Calculated properties

r2SCAN molecular dynamics predicts that a primary Si recoil in Si2N2O (sinoite structure, c < b < a, PKA bonded to 3 N and 1 O, 200-atom cell, 0 K, recoil along [0.4 -1 0.14], 32° from the nearest bond direction, impact parameter 0.5 Å to the Si atom 3.0 Å ahead, single trajectory at E_PKA = 56.3 eV) has a potential energy over the perfect crystal's (at 413.24 fs) of 16.78 eV. LAK on r2SCAN geometries predicts that an In atom (neighbours O at 2.08, 2.10, 2.23, 2.26 and 2.28 Å; nearest metal Zn at 3.03 Å; 6.22 Å from the defect) at an O vacancy holding one H (charge 0; as H on metal; the missing O was bonded to 1 Ga and 2 Zn; nearest metals Ga at 1.9 Å, Zn at 1.9 Å, Zn at 2.2 Å, Zn at 3.4 Å and Ga at 3.8 Å) in amorphous InGaZnO4 (remark: a learned potential made the glass; it may ionize in a larger cell; this form is never the stable one in HSE06) has a net s spin on the atom (in its PAW sphere) of 0.002 electrons, a net p spin on the atom (in its PAW sphere) of 0.000 electrons and a net d spin on the atom (in its PAW sphere) of 0.000 electrons. r2SCAN+rVV10 gives the etch step (*N)3Si(NH2) + HF(g) + NH3(g) → (*N)2SiF(NH2) + *NH + NH3(g) (HF breaking the Si-N back bond, with NH3 as the proton's relay) on NH2/NH-terminated β-Si3N4(10-10) (4.5 NH2/nm², 4.5 NH/nm²) (1.32 nm² slab model) a highest occupied level of the slab (before the step, relative to vacuum) of -4.84 eV, a lowest unoccupied level of the slab (before the step, relative to vacuum) of -0.72 eV, a highest occupied level of the slab (after the step, with any gaseous product gone, relative to vacuum) of -5.01 eV and a lowest unoccupied level of the slab (after the step, with any gaseous product gone, relative to vacuum) of -0.78 eV. harmonic transition-state theory on r2SCAN+rVV10//rev-vdW-DF2 predicts that the splitting of surface-bound Si2Cl6 into adsorbed SiCl2SiCl3 and one chlorine adatom on the silicon-terminated (110) face of Mo3Si precovered with 14.8 fluorine atoms per square nanometer (lateral cell area: 1.35 nm²) (remark: the same calculation in rev-vdW-DF2 missed its lab check on clean surfaces' barriers; the surface itself rearranges; the layer rearranges into a lower form than its reference; the layer has a lower arrangement that the search missed; counts from the reactant's rearranged layer; the top may be too high, as its layer is in a higher form than the reactant's; may include a further rebuilding of the surface; a lower path may have been missed; may be too fast, as any rise to the separated fragments isn't counted) has a log10 of the forward rate constant in s⁻¹ (200 °C) of -13.0, a log10 of the forward rate constant in s⁻¹ (300 °C) of -8.7 and a log10 of the forward rate constant in s⁻¹ (400 °C) of -5.7. GGA-PBEsol predicts that Fe (space group Im-3m) (in shear on (110) along [001], other stresses relaxed) (remark: past the first instability in PBEsol) has a stiffness of the softest long-wavelength acoustic wave (at 24.5% shear strain) of -9.5 GPa. r2SCAN+rVV10 on r2SCAN geometries gives the recoil ejection of Cl from the surface of α-Al2O3(0001), clean to start with, with oxygen replaced by 2 chlorine atoms at 2.9 per nm² (PKA: Cl with 2 Cl–Al bonds to the surface, depth from topmost atom: 0.24 Å, direction: outward normal, cell: 1.37 nm², temperature: 0 K) (remark: not checked against measurements) a frozen-atom removal energy (to take neutral Cl far away with every atom frozen) of 5.79 eV. transition-state theory on r2SCAN+rVV10 predicts that one CO molecule in amorphous-phase GeSe2 (at one supercell's bottleneck, with a closest O–Se contact of 2.87 Å and its centre 2.44 Å from the nearest atom of the empty host) (remark: not checked against measurements; a learned potential made the glass; what the saddle joins is unconfirmed; the top is approximate, as no saddle converged; uncertain by an order of magnitude or more; a real film may be far more permeable) has a log10 of the permeability in mol/(m s Pa) (that cell's, dilute gas, 25 °C) of -21.8, a log10 of the permeability in mol/(m s Pa) (that cell's, dilute gas, 200 °C) of -19.3 and a log10 of the permeability in mol/(m s Pa) (that cell's, dilute gas, 400 °C) of -18.0. PBE0-D3(BJ) on r2SCAN+rVV10 geometries gives the reaction Zr-O + NH3 → Zr-NH2 + H-O of one molecule with one Zr-O bond in amorphous-phase ZrSiO4 (lowest identified by screening such bonds) (remark: the same calculation in r2SCAN+rVV10 missed its lab check on reaction energies; a learned potential made the glass; the search is unsure in glasses with a metal; the attacked bond doesn't fully break) a reaction energy (from the free gas and the empty glass, negative if favourable) of -0.93 eV. HSE predicts that missing O atom with 2 H atoms added, near the boundary of amorphous SiO2 on amorphous InGaZnO4 (2.2 Å from interface 2 on the amorphous InGaZnO4 side) (remark: one site in one model; the passivant doesn't stay bonded at the defect) has a net spin moment (charge state +2) of 0.00 μB. harmonic transition-state theory on r2SCAN+rVV10//rev-vdW-DF2 predicts that the reaction Ir(acac)3* → Ir(CH3C(O)CC(CH3)O)(acac)2* + H* on Ir(211) precovered with 5.5 H per nm² (1.82 nm² cell, acac: acetylacetonate) (remark: the same calculation in rev-vdW-DF2 missed its lab check on clean surfaces' barriers; any barrier to entering the layer is left out; may be too fast, as any rise to the separated fragments isn't counted) has a log10 of the reaction probability per collision from the gas (300 °C, if the layer doesn't block it) of 0.0. HSE06 ΔSCF on r2SCAN geometries gives a Zn atom (neighbours O at 2.09, 2.11, 2.13, 2.17 and 2.40 Å; H at 1.78 Å; nearest metal Zn at 2.78 Å; 1.78 Å from the defect) at interstitial H (charge -1; as H on metal; nearest metals Zn at 1.8 Å, In at 1.9 Å, In at 2.9 Å, In at 3.3 Å and In at 3.4 Å) in amorphous mixed oxide of indium, gallium and zinc in the atomic proportions 10:1:1 (remark: not checked against measurements; a learned potential made the glass; the structure isn't a minimum in HSE06; usually not the lowest form at this charge; without the cell's charged background, about 0.2 eV higher per unit of positive charge) a core-level Zn 2p binding-energy shift (relative to its element's mean in the defect-free film) of -0.27 eV. HISS predicts that the vacancy-magnesium pair (V_O–Mg_Hf) in HfZrO4 (space group Pc) (2Hf+1Zr-coordinated O site (mean 2.11 Å), net spin polarization 0 μB in the +2 charge state and 1 μB in the +1 charge state) (remark: a lower electronic state was found; one charge is never the lowest (negative U); one vibration describes it poorly; such values missed their lab check) has a Huang Rhys factor (charge +2, from the geometry of charge +1) of 51, an effective phonon energy (charge +2, along the +2/+1 configuration coordinate) of 70 meV, a Huang Rhys factor (charge +1, from the geometry of charge +2) of 140 and an effective phonon energy (charge +1, along the +2/+1 configuration coordinate) of 30 meV. r2SCAN+rVV10 gives one B atom on free-standing monolayer h-BN with a 21.8° tilt boundary of pentagons and heptagons, with B-B bonds (defect relaxes to a structure with nonequivalent sides, one referred to as upper, at the TS for threading through) (remark: bonds of the sheet break open; the gap may be that of the cell's other boundary; the top is no saddle, but the path's highest minimum; changing places with one of the sheet's atoms may be far easier) a calculated gap between the filled and empty levels at Γ (in a periodic sheet of 96 atoms) of 1.79 eV. GGA-PBEsol predicts that wurtzite GaN with P on 8.33% of the anion sites (stress-free, Ga48P4N44 cell, single domain) (remark: the same calculation in r2SCAN+rVV10 missed its lab check) has a piezoelectric constant d33 of 2.6 pm/V, a piezoelectric constant d31 of -1.3 pm/V, a piezoelectric constant d15 of -2.9 pm/V and a piezoelectric constant d33,f of a clamped film (along c) of 1.95 pm/V. r2SCAN + one-dimensional multiphonon theory with HSE06 coupling gives a vacancy of Al next to a vacancy of N in wurtzite AlN (space group P63mc) (net spin 1 μB at charge -1 and 0 μB at charge -2) (remark: the carrier changes its orbital on the way; from an extrapolated curve; other routes probably dominate; such values missed their lab check badly, and real capture can be far faster) a direct multiphonon capture cross-section at 300 K (hole capture at charge -2) of 3.7e-16 cm². CCSD(T)//ωB97X-D3(BJ) gives the gas-phase ion-pair formation e⁻ + AsMe2(OtBu) → AsMe(OtBu)⁺ + CH3⁻ + e⁻ (remark: not checked against measurements) a thermochemical threshold energy at 0 K of 9.64 eV. r²SCAN gives As on Ga's site with added H near the interface of Al2O3 on As-terminated In0.5Ga0.5As(001) (5.5 Å into the In0.5Ga0.5As from its upper (001) interface with Al2O3, arsenic-terminated (interface 1)) (remark: one site in one model; the passivant doesn't stay bonded at the defect; not checked against measurements) a binding energy (positive if bound) relative to a free H atom (charge +1 before and after) of 2.11 eV, a binding energy (positive if bound) relative to a free H atom (Fermi level at the VBM of In0.5Ga0.5As) of 2.11 eV, a binding energy (positive if bound) relative to a free H atom (Fermi level at mid-gap of In0.5Ga0.5As) of 2.04 eV and a binding energy (positive if bound) relative to a free H atom (Fermi level at the CBM of In0.5Ga0.5As) of 1.94 eV. RPBE gives Sb migration along the Σ5 (210)[001] symmetric tilt grain boundary in fcc Rh (remark: the same calculation in r2SCAN missed its lab check) a segregation energy from its most stable site in bulk Rh (negative if bound) of -0.71 eV. PBEsol on HSE06 geometries gives interstitial H (charge +1; 5.4 Å into the Si from the interface; nearest its centre are H at 0.0 Å, Si at 1.6 Å and Si at 1.6 Å) in a stack of Si(001)–Si4O5N2 interface (remark: atoms' shifts narrowly missed their lab check; one small model of the interface) an initial-state Si 2p binding-energy shift caused by the defect (one atom 3.4 Å from the defect's centre) of 0.33 eV, an initial-state Si 2p binding-energy shift caused by the defect (one atom 3.6 Å from the defect's centre) of 0.34 eV, an initial-state Si 2p binding-energy shift caused by the defect (one atom 3.8 Å from the defect's centre) of 0.32 eV, an initial-state Si 2p binding-energy shift caused by the defect (mean over 2 atoms 3.9 Å from the defect's centre) of 0.32 eV, an initial-state Si 2p binding-energy shift caused by the defect (one atom 4.0 Å from the defect's centre) of 0.33 eV and an initial-state Si 2p binding-energy shift caused by the defect (one atom 4.1 Å from the defect's centre) of 0.30 eV. LAK on r2SCAN geometries predicts that an In atom (bonded to 5 O; 2.89 Å from the defect) at an O vacancy (charge 0; the missing O was bonded to 3 In and 1 Zn; nearest metals Zn at 1.6 Å, In at 2.1 Å, In at 2.3 Å, In at 2.8 Å and In at 2.9 Å) in amorphous mixed oxide of indium, gallium and zinc in the atomic proportions 5:1:6 (remark: such values missed their lab check, which had only other elements; a learned potential made the glass) has a quadrupole coupling C_Q of ¹¹⁵In of -152 MHz. RPBE on r2SCAN geometries predicts that scandium vacancy migration in ScAl (space group Pm-3m) (self-diffusion, X-rich limits taken at the pure elements or where vacancies form spontaneously, without other compounds of the system) (remark: the same calculation in r2SCAN missed its lab check; the whole cell distorts, so it may depend on the cell's size; an upper bound; diffusion in real samples may be far faster) has an activation energy of diffusion with equilibrium vacancies (Sc-rich) of 2.33 eV and an activation energy of diffusion with equilibrium vacancies (Al-rich) of 1.47 eV. HSE predicts that an O atom (bonded to 2 Si at 1.62 to 1.64 Å with an angle of 133°; 2.6 Å from the defect's centre; 1.5 Å into the amorphous SiO2 from the interface) at interstitial H (charge 0; spin moment 1 μB; 0.1 Å into the Si from the interface) in a stack of Si(001) with an overlayer of SiO2 (model 2) (remark: one small model of the interface) has an intrinsic-atomic-orbital (IAO) charge of O (ground state) of -0.91 e. r²SCAN gives an iridium substitutional on nitrogen (Ir_N) in HfN (space group Fm-3m) a Bader charge of Ir of -2.10 e, a magnetic moment of Ir of 0 μB, a relaxation volume of 17.6 Å³ and a shortest Ir-Hf distance of 2.45 Å. r²SCAN predicts that an O atom (bonded to 3 In and 1 Zn; 3.61 Å from the defect) at an O vacancy with one H 2.5 Å away (charge -1; as H on metal; the missing O was bonded to 4 In; the metals nearest to the vacant site are In at 1.6 Å, In at 1.9 Å, In at 2.4 Å, In at 2.6 Å and Zn at 3.6 Å) in indium zinc oxide (amorphous, 2 In per 1 Zn) (remark: not checked against measurements; a learned potential made the glass; it may ionize in a larger cell; metals trap two of the electrons, and in HSE06 such forms are almost never as stable as charge +1; without the cell's charged background, about 0.2 eV higher per unit of positive charge; with the core hole its sign may differ) has an initial-state O 1s binding-energy shift (relative to its element's mean in the defect-free film) of 0.05 eV and an initial-state O 1s binding-energy shift (relative to the same atom without the defect) of -0.07 eV. GGA-PBEsol predicts that a single Ru adatom at an A step (square microfacet) of Ru(0001) whose edge carries Sb in every third site (remark: the same calculation in r2SCAN+rVV10 missed its lab check on barriers; the adatom is metastable, as it's lower once it enters or rearranges the surface; functionals disagree on its spin; the added element's arrangement is assumed) has a barrier for descending the step by exchange, from its upper edge of 0.438 eV and a Ehrlich-Schwoebel barrier by exchange (descent saddle less terrace saddle) of -0.006 eV. r2SCAN+rVV10 on rescaled rev-vdW-DF2 geometries gives Pd_Mo in the outermost atomic layer of Mo(100) (remark: the same calculation in rev-vdW-DF2 missed its lab check on pure metals) a substitution energy (Pd taken from solid Pd, Mo returned to solid Mo) of -1.16 eV and a segregation energy (from the like site 4.6 Å deep, negative if this site is favored) of -2.06 eV. PBEsol with a finer k-mesh on r2SCAN+rVV10 geometries predicts that a ferroelectric Pca2_1 Hf0.5Zr0.5O2(001) film sandwiched between Ti-terminated TiN(111) electrodes under short-circuit conditions (8 cation planes thick, ordered alloy, rock-salt TiN strained to fit the film, abrupt single-domain model, polarization counted from cubic fluorite, polarized from bottom to top, with one added H atom between cation planes 4 and 5 from the bottom, one per 79 Å², neutral cell) (remark: not checked against measurements; the film became distorted at an interface) has a formation energy of the added H (relative to H2 at 0 K, uncorrected) of 1.80 eV. PBEsol on r2SCAN geometries predicts that an Ni atom inserted into amorphous La2Si2O7 (total charge +1, sample mean over the set of cells) (remark: not checked against measurements; a learned potential made the glass; may be too low, as a lower state was found; a lower path may be missing) has a barrier to migrate 10 Å from its lowest site of 1.70 eV. ωB97M-V//ωB97X-D3(BJ) gives gas-phase CH4 activation by IrCl(CO)2 through oxidative addition to yield IrH(CH3)Cl(CO)2 (remark: this method missed its lab check on activation energies) an activation enthalpy at 298 K (from separated reactants, singlet path) of 30.2 kJ/mol. r²SCAN gives BAs:Mg (F-43m, N_Mg = 5.7×10²⁰ cm⁻³, 1.56% of B sites) (periodic dopants in charge state q = 0, undoped lattice parameters from r2SCAN, w/o SOC) (remark: not checked against measurements; the mass is rough, as the band is strongly mixed) a band velocity relative to the undoped band's (corrected for the array's band folding, at the Fermi surface) of 0.80. HSE06 on r2SCAN geometries gives a Zn atom (bonded to 4 O at 1.90 to 2.29 Å) in gallium zinc oxide (amorphous, 1 Ga per 1 Zn) (defect-free, melt-quenched sample 3) (remark: such values missed their lab check; a learned potential made the glass) a quadrupole coupling C_Q of ⁶⁷Zn of 35.0 MHz. r2SCAN ΔSCF on r2SCAN+rVV10 geometries gives a Br atom (bonded to Ti; one of 4 alike) of intact adsorbed TiBr4 on Si(100)-(2×1) slab with one OH at the same end of every dimer in a row and one H at the opposite end (0.85 nm⁻² coverage) (remark: its lab check passed, but had no case like this; the surface is metastable, as it has a lower form; less sure, as electrons probably drifted into a level that the hole pulls down) a core-level Br 3d5/2 binding energy (from the vacuum level of the adsorbate-free surface, calibrated to one measured line) of 73.77 eV.